First-principles data

R-type (parallel) bilayer GaS with the stacking sequence AbbA BccB, under a vertical pressure of 4 GPa, sites lettered from the bottom, anions in capitals
functional: HSE06 on r²SCAN+rVV10 geometries
remark: not checked against measurements
mean electrostatic potential at the upper layer's atoms minus the lower's: -20.8 mV